{"compound": "methylated a-SiO₂ representing SiOCH, with surface densities of 2.8 nm⁻² for Si-CH₃ and 1.4 nm⁻² for OH", "system": "reaction O-H* + Ru(tmm)(CO)3 → O-Ru(CO)3(tmm·H)* (Ru(tmm)(CO)3 = tricarbonyl(trimethylenemethane)ruthenium) at a full inhibitor layer of butyltrihydroxysilane (bound by Si(nBu)(OH)3 → SiC4H11O3* + H*; 2.8 per nm²), 1.45 nm² cell, gas at 10 Pa", "method": "transition-state theory on ωB97M-V//r2SCAN+rVV10", "remark": "not checked against measurements; from a constrained structure, not a true saddle; one patch of a glass that a learned potential made; the slab may have a lower form; the true top may be higher; with estimated vibrations", "decadic logarithm of the rate coefficient in s⁻¹ for reaction out of the adsorbed state at 250 °C": -7.9}
{"compound": "interstitial O₂ in amorphous InGaZnO_x (In:Ga:Zn = 1:3:6)", "system": "charge 0, as a triplet O2 molecule, with O bonded to no metal, and O bonded to no metal", "method": "r²SCAN", "remark": "a learned potential made the glass", "d_O–O [angstrom]": 1.227, "highest harmonic frequency from a partial Hessian of the defect atoms only [cm-1]": 1427, "average net Bader charge on that O [e]": -0.10}
{"compound": "Mo-site Si in free-standing 2H-MoTe₂ single layer", "method": "r2SCAN+rVV10 + SOC", "remark": "such values missed their lab check", "(2+/+) level relative to the valence band maximum [eV]": -0.67, "(2+/+) level's depth below the conduction band minimum [eV]": 1.71, "ε(+2/+1) − E_vac [eV]": -5.61, "(+/0) level relative to the valence band maximum [eV]": -0.09, "(+/0) level's depth below the conduction band minimum [eV]": 1.13, "ε(+1/0) − E_vac [eV]": -5.03}
{"compound": "α-PbO₂-type polymorph of TiO₂ with 1 substitutional Mg (Ti site) and 1 O vacancy per 12 TiO₂ units", "system": "lowest arrangement found, stress-free, space group P1", "method": "r2SCAN+rVV10", "remark": "not checked against measurements; the α-PbO2-type cell's phonons weren't tested", "mean bond distance around Ti [angstrom]": 1.930, "effective co-ordination number of titanium": 5.3, "mean bond distance around Mg [angstrom]": 1.982, "effective co-ordination number of magnesium": 5}
{"compound": "amorphous indium gallium oxide with an atomic In:Ga ratio of 1:2", "system": "In atom (neighbours O at 2.11, 2.16, 2.19, 2.19, 2.20 and 2.27 Å; nearest metal Ga at 3.12 Å; 2.08 Å from the defect) at an O vacancy (charge +2; the missing O was bonded to 2 In and 2 Ga; nearest metals In at 2.1 Å, Ga at 2.4 Å, Ga at 2.5 Å, In at 2.5 Å and Ga at 3.6 Å)", "method": "r²SCAN", "remark": "not checked against measurements; a learned potential made the glass; without the cell's charged background, about 0.2 eV higher per unit of positive charge; with the core hole its sign may differ", "In 1s BE shift (initial state only) vs. mean In BE of the defect-free film [eV]": -0.07, "In 1s binding energy shift without final-state effects, relative to the same atom in the absence of the defect [eV]": 0.52}
{"compound": "HCOOH adsorbed on the Cu(111) surface", "method": "optB88-vdW//rev-vdW-DF2", "remark": "the same calculation in rev-vdW-DF2 missed its lab check on binding energies", "Gibbs adsorption energy within the harmonic approximation at 200 °C and 10 Pa [eV]": 0.69, "Gibbs adsorption energy within the harmonic approximation at 300 °C and 10 Pa [eV]": 0.92, "Gibbs adsorption energy within the harmonic approximation at 400 °C and 10 Pa [eV]": 1.15}
{"compound": "PH₃* dissociation to PH₂* + H* on the CoAl(110) surface exposing both Al and Co", "method": "rev-vdW-DF2", "remark": "this method missed its lab check; the saddle is mainly another motion than the bond's breaking", "activation energy (Ea) relative to the adsorbed reactant state [eV]": 0.07, "transition-state energy relative to the gas-phase reactant [eV]": -1.60}
{"compound": "sellaite (magnesium fluoride)", "system": "H atom occupying a F lattice site (HF)", "method": "DD-RSH-CAM", "highest stable defect charge state [e]": 2, "lowest charge state that is stable [e]": 0.00}
{"compound": "methyl-terminated OSG (SiCOH) with Me/Si ≈ 0.67 (Si₂₇C₁₈O₄₅H₅₄ cell)", "system": "one HCl molecule, at one cell's lowest site, centred 2.67 Å from the nearest atom of the undisturbed glass, closest contact H to O 1.80 Å", "method": "r2SCAN+rVV10", "remark": "not checked against measurements; the glass is a bond-switching model", "dissolution energy (referenced to the free gas, negative if favorable) [eV]": -0.40, "E_sol(with ZPE) − E_sol(without ZPE) [eV]": 0.06}
{"compound": "gas-phase reaction TiCp(NMe2)3 + NH3 → TiCp(NH2)(NMe2)2 + HNMe2", "method": "ωB97M-V//PBE0-D3(BJ)", "remark": "not checked against measurements", "enthalpy change of the reaction at 298 K [kJ mol⁻¹]": -1.0, "Gibbs free energy of reaction at 298 K and 1 bar [kJ mol⁻¹]": -8, "Gibbs free energy of reaction at 500 K and 1 bar [kJ mol⁻¹]": -14, "Gibbs free energy of reaction at 700 K and 1 bar [kJ mol⁻¹]": -21}
{"compound": "gaseous ZnCl(NC4H8)⁺", "system": "doublet, cation of: chloro(pyrrolidino)zinc", "method": "ωB97X-D3(BJ)", "zinc–chlorine distance [angstrom]": 2.048, "zinc–nitrogen distance [angstrom]": 1.905, "angle subtended at Zn by Cl and N [deg]": 180}
{"compound": "Rh", "space_group": "Fm-3m", "system": "Al on Rh's site next to a vacancy of Rh, in the lowest form on its migration path", "method": "PBEsol", "remark": "a rival form or path lies close; this method missed its lab check", "minimum principal component of the elastic dipole tensor (positive = expansive) [eV]": -8.6, "second-largest principal component of the elastic dipole tensor (positive if the defect expands the lattice) [eV]": -8.4, "largest principal value of the elastic dipole tensor (positive for lattice expansion) [eV]": -8.1}